Computed values

transition-state theory on ωB97M-V//r2SCAN+rVV10 gives the etch step (*O)2Si(OH)2 + HCl(g) → (*O)SiCl(OH)2 + *OH (HCl breaking the Si-O back bond) on OH-covered amorphous SiO₂ (4.1 nm⁻²) (at a site where one Si atom starts bonded to O at 1.60, O at 1.63, O at 1.64, O at 1.64 Å, 1.45 nm² cell) (remark: r2SCAN+rVV10 missed its lab check on barriers; one patch of a glass that a learned potential made; one site of one small amorphous model; the surface is metastable, as it has a lower form) a log10 of the rate per empty site in s⁻¹ for gas-phase reactant at 1 Torr crossing the barrier at 25 °C of -18.6, a log10 of the rate per empty site in s⁻¹ for gas-phase reactant at 1 Torr crossing the barrier at 250 °C of -9.6, a log10 of the rate per empty site in s⁻¹ for gas-phase reactant at 1 Torr crossing the barrier at 600 °C of -4.7, a log10 of the unimolecular rate constant in s⁻¹ at 25 °C, adsorbed state to transition state of -13.9, a log10 of the unimolecular rate constant in s⁻¹ at 250 °C, adsorbed state to transition state of -3.0 and a log10 of the unimolecular rate constant in s⁻¹ at 600 °C, adsorbed state to transition state of 2.8.
transition-state theory on ωB97M-V//r2SCAN+rVV10 predicts that the reaction Al(CH3)3(g) → Al(CH3)2* + CH3* (dissociative adsorption; Al(CH3)2 goes to the As atom and CH3 to the Ga atom) at two bonded surface atoms (bare Ga and bare As) on bare GaAs(110) surface (1.35 nm² cell) (remark: r2SCAN+rVV10 missed its lab check on barriers) has a base-10 logarithm of the per-site rate (s⁻¹, per free site) of barrier crossing from the gas at 1 Torr and 700 °C of 4.5, a log10 of the rate coefficient in s⁻¹ for crossing the barrier out of the adsorbed state at 400 °C of 11.3, a log10 of the rate coefficient in s⁻¹ for crossing the barrier out of the adsorbed state at 550 °C of 11.5 and a log10 of the rate coefficient in s⁻¹ for crossing the barrier out of the adsorbed state at 700 °C of 11.7.
transition-state theory on ωB97M-V//r2SCAN+rVV10 with a CCSD(T) cluster correction predicts that the reaction Ge2H6(g) + H* → GeH3* + GeH4(g) (exchange with a surface group; the molecule's Ge atom gives one of its own H atoms to the leaving group, and takes the surface's) at a surface Si atom on hydrogen-covered silicon (001)-2×1 surface with its in-plane lattice parameter changed by +3.0% (2.51 nm² cell) (remark: not checked against measurements) has a base-10 logarithm of the per-site rate (s⁻¹, per free site) of barrier crossing from the gas at 1 Torr and 400 °C of -7.0, a base-10 logarithm of the per-site rate (s⁻¹, per free site) of barrier crossing from the gas at 1 Torr and 600 °C of -4.6, a base-10 logarithm of the per-site rate (s⁻¹, per free site) of barrier crossing from the gas at 1 Torr and 800 °C of -3.0, a base-10 logarithm of the per-site rate (s⁻¹, per free site) of barrier crossing from the gas at 1 Torr and 1000 °C of -1.9, a log10 of the rate coefficient in s⁻¹ for crossing the barrier out of the adsorbed state at 400 °C of 0.3 and a log10 of the rate coefficient in s⁻¹ for crossing the barrier out of the adsorbed state at 600 °C of 3.4.
transition-state theory on rev-vdW-DF2//r2SCAN+rVV10 gives the reaction O-TiCl3* + H2O → O-TiCl2(OH)* + HCl (co-reactant's ligand exchange; following O-H* + TiCl4 → O-TiCl3* + HCl; the grafted Ti is bonded to one O and one OH of the surface) on amorphous InGaZnO4 with 6.9 OH per nm² (1.16 nm² cell) (remark: r2SCAN+rVV10 missed its lab check on barriers; one patch of a glass that a learned potential made; the products lie above the transition state) a base-10 logarithm of the per-site rate (s⁻¹, per free site) of barrier crossing from the gas at 1 Torr and 100 °C of 2.7, a base-10 logarithm of the per-site rate (s⁻¹, per free site) of barrier crossing from the gas at 1 Torr and 200 °C of 2.5, a base-10 logarithm of the per-site rate (s⁻¹, per free site) of barrier crossing from the gas at 1 Torr and 300 °C of 2.4, a base-10 logarithm of the per-site rate (s⁻¹, per free site) of barrier crossing from the gas at 1 Torr and 400 °C of 2.4, a log10 of the rate coefficient in s⁻¹ for crossing the barrier out of the adsorbed state at 100 °C of 5.2 and a log10 of the rate coefficient in s⁻¹ for crossing the barrier out of the adsorbed state at 200 °C of 6.9.
transition-state theory on RPBE//r2SCAN+rVV10 predicts that the reaction O-H* + ZnEt2 → O-ZnEt* + C2H6 (first ligand exchange) on hydroxylated monoclinic HfO2(001), with 7.6 bridging OH per nm² (1.06 nm² cell) (remark: r2SCAN+rVV10 missed its lab check on barriers) has a base-10 logarithm of the per-site rate (s⁻¹, per free site) of barrier crossing from the gas at 1 Torr and 100 °C of -12.8, a base-10 logarithm of the per-site rate (s⁻¹, per free site) of barrier crossing from the gas at 1 Torr and 200 °C of -10.2, a base-10 logarithm of the per-site rate (s⁻¹, per free site) of barrier crossing from the gas at 1 Torr and 300 °C of -8.4 and a base-10 logarithm of the per-site rate (s⁻¹, per free site) of barrier crossing from the gas at 1 Torr and 400 °C of -7.2.
transition-state theory on RPBE//r2SCAN+rVV10 gives the ligand transfer F* + SiCl4 → Cl* + SiFCl3, which hands Cl to the added Zr atom (originally bonded to 6 F) on β-ZrF₄(100) with one additional formula unit of ZrF₄ (1.54 nm² cell) (remark: r2SCAN+rVV10 missed its lab check on barriers) a log10 of the rate per empty site in s⁻¹ for gas-phase reactant at 1 Torr crossing the barrier at 150 °C of -13.2, a log10 of the rate per empty site in s⁻¹ for gas-phase reactant at 1 Torr crossing the barrier at 250 °C of -10.6 and a log10 of the rate per empty site in s⁻¹ for gas-phase reactant at 1 Torr crossing the barrier at 350 °C of -8.9.
transition-state theory on ωB97M-V//r2SCAN+rVV10 gives the ligand transfer Cl* + HCOOH → HCOO* + HCl, which hands HCOO to a top Ni atom (originally bonded to 5 Cl) on (10-14) NiCl₂ (1.44 nm² cell) (remark: r2SCAN+rVV10 missed its lab check on barriers; a lower path may exist; the products lie above the transition state) a log10 of the rate per empty site in s⁻¹ for gas-phase reactant at 1 Torr crossing the barrier at 150 °C of -0.1, a log10 of the rate per empty site in s⁻¹ for gas-phase reactant at 1 Torr crossing the barrier at 250 °C of 0.1, a log10 of the rate per empty site in s⁻¹ for gas-phase reactant at 1 Torr crossing the barrier at 350 °C of 0.3, a log10 of the unimolecular rate constant in s⁻¹ at 150 °C, adsorbed state to transition state of 1.0, a log10 of the unimolecular rate constant in s⁻¹ at 250 °C, adsorbed state to transition state of 3.2 and a log10 of the unimolecular rate constant in s⁻¹ at 350 °C, adsorbed state to transition state of 4.8.
transition-state theory on r2SCAN+rVV10 predicts that the etch step (*Ge)(*GeH)(*Si)SiH + H2O(g) → (*Ge)(*Si)SiH(OH) + *GeH2 (H2O breaking the Si-Ge dimer bond) on Si₀.₅Ge₀.₅(100)-(2×1) slab with every dimer atom bonded to a single H (at a site where one Si atom starts bonded to H at 1.49, Si at 2.36, Ge at 2.40, Ge at 2.45 Å, 1.22 nm² cell) (remark: this method missed its lab check on barriers; one random arrangement of the alloy) has a log10 of the rate per empty site in s⁻¹ for gas-phase reactant at 1 Torr crossing the barrier at 25 °C of -14.0, a log10 of the rate per empty site in s⁻¹ for gas-phase reactant at 1 Torr crossing the barrier at 250 °C of -6.8, a log10 of the rate per empty site in s⁻¹ for gas-phase reactant at 1 Torr crossing the barrier at 600 °C of -2.9, a log10 of the unimolecular rate constant in s⁻¹ at 25 °C, adsorbed state to transition state of -7.5 and a log10 of the unimolecular rate constant in s⁻¹ at 250 °C, adsorbed state to transition state of 0.5.
transition-state theory on r2SCAN+rVV10 gives the etch step (*N)2SiF2 + COF2(g) → (*N)SiF3 + *N(COF) (COF2 breaking the Si-N back bond; once the site has reacted with 1 HF; the site also has a dative bond to *NH2) on NH₂/NH-terminated β-Si₃N₄(0001) (6.0 NH₂/nm², 6.0 NH/nm²) (1.50 nm² cell) (remark: this method missed its lab check on barriers) a log10 reaction rate (s⁻¹ per free site, from gas, 1 Torr, 25 °C) of -11.5, a log10 reaction rate (s⁻¹ per free site, from gas, 1 Torr, 250 °C) of -6.6, a log10 reaction rate (s⁻¹ per free site, from gas, 1 Torr, 600 °C) of -3.8, a common logarithm of the rate coefficient in s⁻¹ for crossing the barrier from the adsorbed state at 25 °C of -7.7, a common logarithm of the rate coefficient in s⁻¹ for crossing the barrier from the adsorbed state at 250 °C of 0.2 and a common logarithm of the rate coefficient in s⁻¹ for crossing the barrier from the adsorbed state at 600 °C of 4.5.
transition-state theory on rev-vdW-DF2//r2SCAN+rVV10 gives the reaction SiH2Cl2(g) → SiHCl2* + H* (dissociative adsorption; SiHCl2 goes to the P atom and H to the Ge atom) at the two atoms of one dimer (bare Ge and bare P) on unpassivated, adsorbate-free Ge(001) surface, 2×1 (2.56 nm² cell) (remark: r2SCAN+rVV10 missed its lab check on barriers) a base-10 logarithm of the per-site rate (s⁻¹, per free site) of barrier crossing from the gas at 1 Torr and 300 °C of 0.4, a base-10 logarithm of the per-site rate (s⁻¹, per free site) of barrier crossing from the gas at 1 Torr and 400 °C of 0.4, a base-10 logarithm of the per-site rate (s⁻¹, per free site) of barrier crossing from the gas at 1 Torr and 500 °C of 0.5, a log10 of the rate coefficient in s⁻¹ for crossing the barrier out of the adsorbed state at 300 °C of 7.9, a log10 of the rate coefficient in s⁻¹ for crossing the barrier out of the adsorbed state at 400 °C of 8.4 and a log10 of the rate coefficient in s⁻¹ for crossing the barrier out of the adsorbed state at 500 °C of 8.8.
transition-state theory on ωB97M-V//r2SCAN+rVV10 with a CCSD(T) cluster correction predicts that the reaction SiH4(g) + Cl* → H* + SiH3Cl(g) (exchange with a surface group; the two bonds swap partners) at a surface Ge atom on Ge(001)-2x1:Cl (2.56 nm² cell) (remark: not checked against measurements) has a base-10 logarithm of the per-site rate (s⁻¹, per free site) of barrier crossing from the gas at 1 Torr and 300 °C of -7.9, a base-10 logarithm of the per-site rate (s⁻¹, per free site) of barrier crossing from the gas at 1 Torr and 400 °C of -6.3 and a base-10 logarithm of the per-site rate (s⁻¹, per free site) of barrier crossing from the gas at 1 Torr and 500 °C of -5.0.
transition-state theory on r2SCAN+rVV10 gives the etch step CF4(g) → CF2 (on 1 O) + 2 F (each on 1 Al) (CF4 breaking its C-F bond) on bare (0001) face of alpha-phase Al₂O₃ (1.37 nm² cell) (remark: not checked against measurements) a log10 of the rate per empty site in s⁻¹ for gas-phase reactant at 1 Torr crossing the barrier at 25 °C of -19.8, a log10 of the rate per empty site in s⁻¹ for gas-phase reactant at 1 Torr crossing the barrier at 250 °C of -10.4, a log10 of the rate per empty site in s⁻¹ for gas-phase reactant at 1 Torr crossing the barrier at 600 °C of -5.2, a log10 of the unimolecular rate constant in s⁻¹ at 25 °C, adsorbed state to transition state of -16.1, a log10 of the unimolecular rate constant in s⁻¹ at 250 °C, adsorbed state to transition state of -3.9 and a log10 of the unimolecular rate constant in s⁻¹ at 600 °C, adsorbed state to transition state of 2.7.
transition-state theory on HSE06-D3(BJ)//r2SCAN+rVV10 gives the etch step (*C)3Si(OH) + HF(g) → (*C)3SiF + H2O(g) (HF replacing OH) on (0001)-oriented 4H-SiC whose topmost Si atoms each carry one OH (0.98 nm² cell) (remark: r2SCAN+rVV10 missed its lab check on barriers; on the hexagonally stacked one of this polytype's two terraces) a log10 reaction rate (s⁻¹ per free site, from gas, 1 Torr, 25 °C) of -19.1, a log10 reaction rate (s⁻¹ per free site, from gas, 1 Torr, 250 °C) of -10.1, a log10 reaction rate (s⁻¹ per free site, from gas, 1 Torr, 600 °C) of -5.3, a common logarithm of the rate coefficient in s⁻¹ for crossing the barrier from the adsorbed state at 25 °C of -16.2, a common logarithm of the rate coefficient in s⁻¹ for crossing the barrier from the adsorbed state at 250 °C of -4.0 and a common logarithm of the rate coefficient in s⁻¹ for crossing the barrier from the adsorbed state at 600 °C of 2.4.
transition-state theory on HSE06-D3(BJ)//r2SCAN+rVV10 predicts that the ligand transfer F* + BCl3 → Cl* + BFCl2, which hands Cl to the added Al atom (originally bonded to 5 F; already with 2 Cl in place of as many F) on α-AlF₃(01-12) with a single AlF₃ ad-unit (1.92 nm² cell) (remark: r2SCAN+rVV10 missed its lab check on barriers; a higher saddle may lie on the way; the barrier may be largely the molecule's release from another site) has a log10 of the rate per empty site in s⁻¹ for gas-phase reactant at 1 Torr crossing the barrier at 150 °C of -4.8, a log10 of the rate per empty site in s⁻¹ for gas-phase reactant at 1 Torr crossing the barrier at 250 °C of -3.7, a log10 of the rate per empty site in s⁻¹ for gas-phase reactant at 1 Torr crossing the barrier at 350 °C of -2.9, a log10 of the unimolecular rate constant in s⁻¹ at 150 °C, adsorbed state to transition state of -4.0, a log10 of the unimolecular rate constant in s⁻¹ at 250 °C, adsorbed state to transition state of -0.6 and a log10 of the unimolecular rate constant in s⁻¹ at 350 °C, adsorbed state to transition state of 1.6.
transition-state theory on RPBE//r2SCAN+rVV10 predicts that the ligand transfer O* + COCl2 → O-COCl* + Cl*, which hands Cl to a top Mo atom (originally bonded to 6 O) on bare (010) face of alpha-phase MoO₃ (1.29 nm² cell) (remark: not checked against measurements; the slab may be too thin) has a log10 of the rate per empty site in s⁻¹ for gas-phase reactant at 1 Torr crossing the barrier at 150 °C of -29.0, a log10 of the rate per empty site in s⁻¹ for gas-phase reactant at 1 Torr crossing the barrier at 250 °C of -23.3 and a log10 of the rate per empty site in s⁻¹ for gas-phase reactant at 1 Torr crossing the barrier at 350 °C of -19.3.
transition-state theory on ωB97M-V//r2SCAN+rVV10 predicts that the reaction NH3(g) + C2H5* → NH2* + C2H6(g) (exchange with a surface group; the molecule's H atom bonds to the surface group's C atom, and the rest of the molecule stays on the surface) at a surface Ga atom on GaN(0001) with H background coverage around the reaction site (H on three top atoms in four, a neighbouring Ga bears H, 1.05 nm² cell) (remark: not checked against measurements) has a base-10 logarithm of the per-site rate (s⁻¹, per free site) of barrier crossing from the gas at 1 Torr and 700 °C of 1.6, a base-10 logarithm of the per-site rate (s⁻¹, per free site) of barrier crossing from the gas at 1 Torr and 900 °C of 1.8, a base-10 logarithm of the per-site rate (s⁻¹, per free site) of barrier crossing from the gas at 1 Torr and 1100 °C of 1.9, a log10 of the rate coefficient in s⁻¹ for crossing the barrier out of the adsorbed state at 700 °C of 2.6, a log10 of the rate coefficient in s⁻¹ for crossing the barrier out of the adsorbed state at 900 °C of 4.3 and a log10 of the rate coefficient in s⁻¹ for crossing the barrier out of the adsorbed state at 1100 °C of 5.5.
transition-state theory on rev-vdW-DF2//r2SCAN+rVV10 gives the etch step *Ti + *NH2 + HBr(g) → *Ti-Br + NH3(g) (HBr turning NH2 into NH3; once the site has reacted with 2 HBr) on adsorbate-free TiN(100) (1.16 nm² cell) (remark: not checked against measurements; a barrierless path may exist) a log10 of the rate per empty site in s⁻¹ for gas-phase reactant at 1 Torr crossing the barrier at 600 °C of 4.5, a log10 of the barrier-crossing rate constant in s⁻¹ from the initial state, 25 °C of 4.4, a log10 of the barrier-crossing rate constant in s⁻¹ from the initial state, 250 °C of 8.1 and a log10 of the barrier-crossing rate constant in s⁻¹ from the initial state, 600 °C of 10.0.
transition-state theory on r2SCAN+rVV10 gives the ligand transfer F* + SiCl4 → Cl* + SiFCl3, which hands Cl to a top Ga atom (originally bonded to 5 F) on GaF₃(01-12), fivefold site (2.01 nm² cell) (remark: this method missed its lab check on barriers) a log10 of the rate per empty site in s⁻¹ for gas-phase reactant at 1 Torr crossing the barrier at 150 °C of 4.2, a log10 of the rate per empty site in s⁻¹ for gas-phase reactant at 1 Torr crossing the barrier at 250 °C of 3.4, a log10 of the rate per empty site in s⁻¹ for gas-phase reactant at 1 Torr crossing the barrier at 350 °C of 3.0, a log10 of the unimolecular rate constant in s⁻¹ at 150 °C, adsorbed state to transition state of 7.6, a log10 of the unimolecular rate constant in s⁻¹ at 250 °C, adsorbed state to transition state of 8.4 and a log10 of the unimolecular rate constant in s⁻¹ at 350 °C, adsorbed state to transition state of 8.9.
transition-state theory on ωB97M-V//r2SCAN+rVV10 gives the ligand transfer F* + SiCl2(CH3)2 → Cl* + SiFCl(CH3)2, which hands Cl to a top Zn atom (originally bonded to 4 F and 1 O) on F-terminated wurtzite ZnO(10-10) with 11.9 F/nm² (1.34 nm² cell) (remark: r2SCAN+rVV10 missed its lab check on barriers; a higher saddle may lie on the way; the surface is metastable, as it has a lower form) a log10 of the rate per empty site in s⁻¹ for gas-phase reactant at 1 Torr crossing the barrier at 150 °C of 0.1, a log10 of the rate per empty site in s⁻¹ for gas-phase reactant at 1 Torr crossing the barrier at 250 °C of 0.1, a log10 of the rate per empty site in s⁻¹ for gas-phase reactant at 1 Torr crossing the barrier at 350 °C of 0.2, a log10 of the unimolecular rate constant in s⁻¹ at 150 °C, adsorbed state to transition state of 4.6, a log10 of the unimolecular rate constant in s⁻¹ at 250 °C, adsorbed state to transition state of 6.0 and a log10 of the unimolecular rate constant in s⁻¹ at 350 °C, adsorbed state to transition state of 6.9.
transition-state theory on ωB97M-V//r2SCAN+rVV10 predicts that the reaction In(CH3)3(g) + NH2* → NH(In(CH3)2)* + CH4(g) (exchange with a surface group; the two bonds swap partners) at a surface Al atom on otherwise bare AlN(10-10) (a neighbouring N bears H, 1.23 nm² cell) (remark: not checked against measurements; the reference surface relaxed to a lower form; the surface rearranged as it relaxed) has a base-10 logarithm of the per-site rate (s⁻¹, per free site) of barrier crossing from the gas at 1 Torr and 1100 °C of 1.2, a base-10 logarithm of the per-site rate (s⁻¹, per free site) of barrier crossing from the gas at 1 Torr and 1350 °C of 1.1, a base-10 logarithm of the per-site rate (s⁻¹, per free site) of barrier crossing from the gas at 1 Torr and 1600 °C of 1.0, a log10 of the rate coefficient in s⁻¹ for crossing the barrier out of the adsorbed state at 1100 °C of 6.3, a log10 of the rate coefficient in s⁻¹ for crossing the barrier out of the adsorbed state at 1350 °C of 7.3 and a log10 of the rate coefficient in s⁻¹ for crossing the barrier out of the adsorbed state at 1600 °C of 8.1.
transition-state theory on r2SCAN+rVV10 predicts that the reaction SiH4(g) + H* → SiH3* + H2(g) (exchange with a surface group; the molecule's Si atom gives one of its own H atoms to the leaving group, and takes the surface's) at a surface Si atom on H-covered Si₀.₇₅Ge₀.₂₅(001)-(2×1) under −1.0% epitaxial strain, commensurate with Si (2.36 nm² cell) (remark: not checked against measurements; one random arrangement of the alloy) has a base-10 logarithm of the per-site rate (s⁻¹, per free site) of barrier crossing from the gas at 1 Torr and 400 °C of -11.5, a base-10 logarithm of the per-site rate (s⁻¹, per free site) of barrier crossing from the gas at 1 Torr and 600 °C of -7.7, a base-10 logarithm of the per-site rate (s⁻¹, per free site) of barrier crossing from the gas at 1 Torr and 800 °C of -5.2 and a base-10 logarithm of the per-site rate (s⁻¹, per free site) of barrier crossing from the gas at 1 Torr and 1000 °C of -3.5.